{"formula": "MnFe2MgN", "sg": "P4/mmm, No. 123", "case": "under biaxial strain of +2% in the (001) plane", "xc": "sX-LDA", "total magnetic moment per atom [μB per atom]": 2.1}
{"formula": "C8H20AsLiO4", "sg": "C2/c, No. 15", "xc": "rVV10", "total magnetic moment per atom [μB per atom]": 0.1}
{"formula": "CrAsS4", "sg": "C2/m, No. 12", "case": "initialized in the C2 phase", "xc": "LDA", "total magnetic moment per atom [μB per atom]": 0.5}
{"formula": "ordered Al0.5Ga0.5Ni3", "sg": "P4/mmm, No. 123", "xc": "r2SCAN", "total magnetic moment per atom [μB per atom]": 0.2}
{"formula": "VGaF3", "sg": "Pm-3m, No. 221", "case": "ε_biax = +2% in the (001) plane, all other strains zero", "xc": "r2SCAN+rVV10", "total magnetic moment per atom [μB per atom]": 0.0}
{"formula": "AgCrP2S6", "sg": "P2/c", "xc": "LDA", "remark": "not the ground state", "total magnetic moment per atom [μB per atom]": 0.3}
{"formula": "IrCo3Ni", "sg": "Imm2, No. 44", "case": "under biaxial strain of +2% in the (010) plane", "xc": "rVV10", "total magnetic moment per atom [μB per atom]": 0.0}
{"formula": "V3Re2Al", "sg": "P4/mmm, No. 123", "xc": "r2SCAN", "total magnetic moment per atom [μB per atom]": 0.3}
{"formula": "Co3Ni", "sg": "P63/mmc, No. 194", "case": "under 8 GPa", "xc": "PBEsol", "total magnetic moment per atom [μB per atom]": 1.3}
{"formula": "CuZn2P2O8", "sg": "P-1", "xc": "GAM", "total magnetic moment per atom [μB per atom]": 0.1}
{"formula": "Bi2RuAlO6", "sg": "R-3", "xc": "LDA", "total magnetic moment per atom [μB per atom]": 0.1}
{"formula": "IrCo2", "sg": "P-3m1, No. 164", "case": "under biaxial strain of +0.8% in the (0001) plane", "xc": "r2SCAN+rVV10", "total magnetic moment per atom [μB per atom]": 0.0}
{"formula": "FePt2Ni", "sg": "P4/mmm, No. 123", "xc": "N12", "total magnetic moment per atom [μB per atom]": 1.0}
{"formula": "TmCuGe", "sg": "P63mc", "xc": "SCAN+rVV10", "total magnetic moment per atom [μB per atom]": 0.6}
{"formula": "FePt3", "sg": "I4/mmm, No. 139", "case": "ε_biax = +1.5% in the (001) plane, all other strains zero", "xc": "PBEsol", "total magnetic moment per atom [μB per atom]": 1.0, "lab value": "unstrained FePt3 (disordered fcc, Fm-3m): saturation moment per atom 1 μB (disordered by cold working, low temperature)"}
{"formula": "MnFe5Pt2", "sg": "Pmmm", "xc": "BLYP", "total magnetic moment per atom [μB per atom]": 2.3}
{"formula": "MnSe2", "sg": "P-3m1, No. 164", "case": "FM configuration", "xc": "MGGAC", "total magnetic moment per atom [μB per atom]": 1.0, "lab value": "MnSe2 (P-3m1): saturation moment per atom 1.3 μB (monolayer, film, approximate, MBE-grown on GaSe-seeded GaAs)"}
{"formula": "Ta4Co7Ag", "sg": "R-3m", "case": "-3% uniaxial strain along [1-100], other dimensions held", "xc": "r2SCAN", "total magnetic moment per atom [μB per atom]": 0.9}
{"formula": "LaCoNb2O7Br", "sg": "P4/mmm", "xc": "v2-sregTM", "total magnetic moment per atom [μB per atom]": 0.2}
{"formula": "Fe3Pd4Si", "sg": "I4/mmm, No. 139", "xc": "OFR2", "remark": "not the ground state", "total magnetic moment per atom [μB per atom]": 0.0}
{"formula": "C6H8Cl6Cu2N4", "sg": "P-1", "case": "-1.6% biaxial strain in the (001) plane", "xc": "SOGGA11", "remark": "not the ground state", "total magnetic moment per atom [μB per atom]": 0.1}
{"formula": "GdYO4", "sg": "Cm, No. 8", "case": "in the LuYO4 lattice", "xc": "PBEsol", "total magnetic moment per atom [μB per atom]": 1.2}
{"formula": "ReCl6", "sg": "P-31m, No. 162", "case": "ε_biax = +2% in the (0001) plane, all other strains zero", "xc": "LDA", "total magnetic moment per atom [μB per atom]": 0.1}
{"formula": "MnPd3Co3Pt", "sg": "P4mm, No. 99", "xc": "r2SCAN", "total magnetic moment per atom [μB per atom]": 1.4}